DFT results

formula & symmetry & theory & result \\
\hline
monoclinic Cs$_2$KCu$_2$Cl$_6$ & C2/m & r2SCAN+U+rVV10 & main component V$_{zz}$ of the EFG tensor at Cs 1.64 ×10²¹ V/m²; η$_Q$(Cs) 0.60; absolute value of eQV_zz/h at the cesium nucleus 0.136 MHz; highest NQR transition frequency for Cs 0.028 MHz; main component V$_{zz}$ of the EFG tensor at K -1.70 ×10²¹ V/m²; η$_Q$(K) 0.25 \\
tetragonal BaCu$_4$TiO(PO$_4$)$_4$ & P4/nmm & r2SCAN+U & main component V$_{zz}$ of the EFG tensor at P 1.96 ×10²¹ V/m²; η$_Q$(P) 0.23 \\
orthorhombic TlPaNpO$_6$ & Imma & r2SCAN & main component V$_{zz}$ of the EFG tensor at Tl -19.6 ×10²¹ V/m²; η$_Q$(Tl) 0.23 \\
orthorhombic Fr$_2$SnAs$_2$ & Ibam & r2SCAN+rVV10 & main component V$_{zz}$ of the EFG tensor at Fr 16.0 ×10²¹ V/m²; η$_Q$(Fr) 0.84; main component V$_{zz}$ of the EFG tensor at Sn -0.89 ×10²¹ V/m²; η$_Q$(Sn) 0.31; main component V$_{zz}$ of the EFG tensor at As -20.8 ×10²¹ V/m²; η$_Q$(As) 0.58 \\
tetragonal ZrNbPd & P4/nmm & r2SCAN & main component V$_{zz}$ of the EFG tensor at Zr -2.21 ×10²¹ V/m²; η$_Q$(Zr) 0.00; absolute value of eQV_zz/h at the zirconium nucleus 9.42 MHz; highest NQR transition frequency for Zr 2.83 MHz; main component V$_{zz}$ of the EFG tensor at Nb 6.78 ×10²¹ V/m²; η$_Q$(Nb) 0.00 \\
tetragonal Ni$_4$Zn & I4/m & r2SCAN & main component V$_{zz}$ of the EFG tensor at Ni -1.50 ×10²¹ V/m²; η$_Q$(Ni) 0.46; absolute value of eQV_zz/h at the nickel nucleus 5.87 MHz; highest NQR transition frequency for Ni 3.04 MHz; main component V$_{zz}$ of the EFG tensor at Zn 0.24 ×10²¹ V/m²; η$_Q$(Zn) 0.00 \\
monoclinic KTl$_2$In$_3$Cl$_6$ & C2/m & r2SCAN+rVV10 & main component V$_{zz}$ of the EFG tensor at K 0.62 ×10²¹ V/m²; η$_Q$(K) 0.29; absolute value of eQV_zz/h at the potassium nucleus 0.900 MHz; highest NQR transition frequency for K 0.457 MHz; main component V$_{zz}$ of the EFG tensor at Tl -1.97 ×10²¹ V/m²; η$_Q$(Tl) 0.04 \\
orthorhombic Na$_3$Sr$_2$EuBiP$_2$ & Amm2 & r2SCAN+rVV10 & main component V$_{zz}$ of the EFG tensor at P -0.24 ×10²¹ V/m²; η$_Q$(P) 0.38 \\
cubic Ta$_6$RhPt & Pm$\bar{3}$ & r2SCAN & main component V$_{zz}$ of the EFG tensor at Ta 14.7 ×10²¹ V/m²; η$_Q$(Ta) 0.30; absolute value of eQV_zz/h at the tantalum nucleus 1130 MHz; highest NQR transition frequency for Ta 240 MHz; main component V$_{zz}$ of the EFG tensor at Rh 0.00 ×10²¹ V/m²; main component V$_{zz}$ of the EFG tensor at Pt 0.00 ×10²¹ V/m² \\
orthorhombic PbBiO$_2$Cl & Cmcm & r2SCAN & main component V$_{zz}$ of the EFG tensor at Pb -11.2 ×10²¹ V/m²; η$_Q$(Pb) 0.34; main component V$_{zz}$ of the EFG tensor at Bi -35.3 ×10²¹ V/m²; η$_Q$(Bi) 0.22; absolute value of eQV_zz/h at the bismuth nucleus 360 MHz; highest NQR transition frequency for Bi 59.8 MHz \\
orthorhombic In$_3$(BF$_4$)F$_2$ & Cmcm & r2SCAN+rVV10 & main component V$_{zz}$ of the EFG tensor at B -0.24 ×10²¹ V/m²; η$_Q$(B) 0.54; absolute value of eQV_zz/h at the boron nucleus 0.232 MHz; highest NQR transition frequency for B 0.121 MHz \\
tetragonal La$_2$VIr$_3$P$_4$ & P$\bar{4}$m2 & r2SCAN & main component V$_{zz}$ of the EFG tensor at La 2.73 ×10²¹ V/m²; η$_Q$(La) 0.92; absolute value of eQV_zz/h at the lanthanum nucleus 13.6 MHz; highest NQR transition frequency for La 2.65 MHz; main component V$_{zz}$ of the EFG tensor at V 1.21 ×10²¹ V/m²; η$_Q$(V) 0.00 \\
Tl2TiSb2Se6 & C2/m & r2SCAN+rVV10 & main component V$_{zz}$ of the EFG tensor at Tl -7.95 ×10²¹ V/m²; η$_Q$(Tl) 0.19; main component V$_{zz}$ of the EFG tensor at Ti 0.57 ×10²¹ V/m²; η$_Q$(Ti) 0.97; absolute value of eQV_zz/h at the titanium nucleus 3.41 MHz; highest NQR transition frequency for Ti 0.657 MHz \\
tetragonal La$_4$SnSb$_2$ & I$\bar{4}$2d & r2SCAN+rVV10 & main component V$_{zz}$ of the EFG tensor at Sb 7.35 ×10²¹ V/m²; η$_Q$(Sb) 0.21; absolute value of eQV_zz/h at the antimony nucleus 96.5 MHz; highest NQR transition frequency for Sb 28.7 MHz \\
monoclinic InMoO$_4$ & P2$_1$/c & r2SCAN+U & main component V$_{zz}$ of the EFG tensor at In 6.62 ×10²¹ V/m²; η$_Q$(In) 0.72; absolute value of eQV_zz/h at the indium nucleus 124 MHz; highest NQR transition frequency for In 19.7 MHz; main component V$_{zz}$ of the EFG tensor at Mo 3.80 ×10²¹ V/m²; η$_Q$(Mo) 0.22 \\
tetragonal NaAgAl$_2$S$_4$ & I$\bar{4}$2m & r2SCAN & main component V$_{zz}$ of the EFG tensor at Na -1.33 ×10²¹ V/m²; η$_Q$(Na) 0.00; absolute value of eQV_zz/h at the sodium nucleus 3.34 MHz; highest NQR transition frequency for Na 1.67 MHz; main component V$_{zz}$ of the EFG tensor at Ag -8.03 ×10²¹ V/m²; η$_Q$(Ag) 0.00 \\